First-principles data

an adatom of F on free-standing monolayer 2H-WSe2 was studied in r²SCAN+rVV10 (remark: not checked against measurements), where its neutral defect formation energy referenced to F2 gas equals -0.67 eV.

Within rev-vdW-DF2, (Cl_S–V_S) pair, both in one S plane, in free-standing trigonal-prismatic (2H) monolayer MoS2 (remark: not checked against measurements) is found to have a neutral-defect formation energy versus Cl2(g) and α-S of 3.45 eV.